Computed values

r2SCAN gives orthorhombic CrGe2Se2S (Immm, orthorhombic) a volume of 20.2 Å³/atom. MACE-MPA-0 (machine-learned potential) gives a neutral Te vacancy (V(Te)) (site 3 of 3) in trigonal ordered MoSe0.5Te1.5 (P3m1, trigonal) (supercell size: 24 atoms, reference: pure elements) (remark: doubtful: it includes the strain energy of another functional's geometry) a defect formation energy of 2.10 eV. Experimentally, SiO2 (amorphous) has an ionisation energy of 9.4 eV. LDA gives a (100)-oriented surface of low cristobalite (silicon(IV) oxide) (slab thickness = 4.9 Å) an ionization energy of 8.83 eV. PBE gives substitutional Y on the Sr site (Y(Sr)) in orthorhombic distrontium copper trioxide (Sr2CuO3) (Immm, orthorhombic) (25% Y-doped) (remark: doubtful) a density of states within about 0.4 eV of the Fermi level of 0.241 states/eV per atom. PET-OMat-S (machine-learned potential) gives GdZn (Pm-3m) an energy of formation of -0.37 eV/atom. PBEsol predicts that tetragonal Sr2TiMnO6 (P4/mmm, tetragonal) has an energy of formation of -2.84 eV/atom. MACE-MPA-0 (machine-learned potential) predicts that a (100)-oriented surface of tetragonal iron dichloride (FeCl2) (P42/mnm, tetragonal) (slab thickness = 5.9 Å) (remark: not the ground state) has a surface energy of -0.01 J/m2. PBEsol predicts that L10 TiGa (P4/mmm, tetragonal) has a volume of 15.2 Å³/atom. When KCl (Fm-3m) is measured, the electronic permittivity is 2.175 (square of refractive index) and the refractive index is 1.472 (at 3800 nm). PBEsol gives muriate of potash (KCl) a mean electronic relative permittivity of 2.386, a long-wavelength refractive index (mean over directions) of 1.545 and a birefringence (extraordinary less ordinary index) of 0.000. PBE gives Ga substituting for Si (site 1 of 3) in 6H-SiC (P63mc) (4.17% Ga) (remark: doubtful) a mean distance from the doped site to its 4 nearest neighbours of 2.006 Å. LAK predicts that rhombohedral ordered SnS0.5Se0.5 (R-3m, rhombohedral) (remark: doubtful: it includes the strain energy of another functional's geometry) has an energy of formation of -0.28 eV/atom. PBEsol gives a trigonal CrFeTe2(11-20) slab (P-3m1, trigonal) (slab thickness = 4.0 Å) a work function of 4.34 eV. r2SCAN predicts that neutral interstitial C (C(i)) in bct elemental tin (I4/mmm, tetragonal) (supercell size: 32 atoms, reference: pure elements) (remark: doubtful: it includes the strain energy of another functional's geometry) has a defect formation energy of 2.22 eV. PBE0@PBE gives orthorhombic ordered Sn0.5Si0.5O2 (Pmn21, orthorhombic) a computed band gap of 4.26 eV. PBEsol predicts that a (11-20)-oriented surface of trigonal lithium gallium disulfide (LiGaS2) (P3m1, trigonal) (slab thickness = 15.2 Å) has an electron affinity of 4.43 eV. PBEsol gives a neutral Si vacancy (V(Si)) (6-fold site) in orthorhombic GeSi2N4 (Imma, orthorhombic) (28-atom simulation cell) (remark: doubtful) a net spin moment of the cell of 0.350 μB and a largest spin moment on one atom of 0.057 μB. LDA predicts that orthorhombic tungsten diphosphide (WP2) (Cmc21, orthorhombic) has an energy of formation of -0.50 eV/atom. r2SCAN predicts that the (001) surface of rock-salt GeC (Fm-3m) (6.5 Å film) has a mean distance to the nearest neighbour of 2.141 Å, a distance between the film's outermost nuclei of 4.284 Å and a shortest distance between two atoms of 2.140 Å. r²SCAN+rVV10 predicts that orthorhombic Mg2SnZnO4 (Cmmm, orthorhombic) (remark: doubtful: it includes the strain energy of another functional's geometry) has an energy of mixing from Mg3ZnO4 and Sn3ZnO4 in the Cmmm structure of 186.2 meV/atom. r2SCAN gives a β-copper tetraiodomercurate(101) slab (I-42m, tetragonal) (slab thickness = 5.4 Å) an electron affinity of 3.92 eV. revPBE gives a neutral S vacancy in a sheet of NbS2 (36-atom cell, Nb-rich) (remark: doubtful: it includes the strain energy of another functional's geometry) a defect formation energy of 0.10 eV. PBE predicts that substitutional Sc on the Hf site (Sc(Hf)) (site 4 of 5) in monoclinic HfSiC2 (Cm, monoclinic) (10% Sc-doped) (remark: doubtful) has a net spin moment of the cell of 0.119 μB and a largest spin moment on one atom of 0.015 μB. WC predicts that a two-dimensional crystal of HgSiCSe (at an in-plane biaxial strain of +1.5%) has a density of states within about 0.4 eV of the Fermi level of 0.354 states/eV per atom. In experiments on RbCl (Fm-3m), the band gap is 8.35 eV (NaCl structure). HSE06 gives rock-salt rubidium chloride a computed band gap of 6.27 eV. r2SCAN predicts that a (110)-oriented film of elemental iron (Fe) (thickness of about 11 Å, with substitution of the outermost Fe by Ir) has a spin polarisation near the Fermi level of -39.10 %. AM05 predicts that ZrWC2 (P-6m2) (remark: doubtful: it includes the strain energy of another functional's geometry) has an energy of formation of -0.17 eV/atom. rev-vdW-DF2 gives trigonal TaWSe2Te2 (P3m1, trigonal) a lattice constant a of 3.493 Å and a lattice constant c of 13.55 Å. PBE+D3(BJ)+SOC gives monoclinic ordered In0.75Ga0.25P0.75As0.25 (Cm, monoclinic) (remark: doubtful: it includes the strain energy of another functional's geometry) an energy of formation of -0.20 eV/atom. r2SCAN predicts that substitutional P on the O site (P(O)) in a sheet of tungsten(IV) oxide (WO2) (7.14% P-doped) has a height between the outermost atoms of 2.996 Å, a mean distance from the doped site to its 3 nearest neighbours of 2.410 Å and a change in area per atom of 2.542 %. PET-OMat-S (machine-learned potential) gives an orthorhombic KMnFeAs2(110) slab (Cmme, orthorhombic) (slab thickness = 9.7 Å) a surface energy of 0.81 J/m2. PW91 gives an orthorhombic Mo3Al(010) slab (Immm, orthorhombic) (slab thickness = 6.6 Å) a surface energy of 2.51 J/m2. PBEsol gives monoclinic TaMoS2Se2 (Pm, monoclinic) a density of states within about 0.2 eV of the Fermi level of 0.530 states/eV per atom.